Calculated properties

| Crystal | Symmetry | System | Functional | Remark | Excess energy of the relaxed damaged cell over the undamaged cell [eV] |
|---|---|---|---|---|---|
| BN | F-43m | lattice N atom given an initial recoil energy, 184-atom simulation box at 0 K, one trajectory at recoil energy 35.7 eV, 4 bonded B neighbours, knock-on along [-0.2 -1 -0.57] at 29° to the direction towards one of them, B atom 1.4 Å forward along the recoil axis and 0.8 Å off it | HSE06 on r2SCAN geometries | not checked against measurements | 14.49 |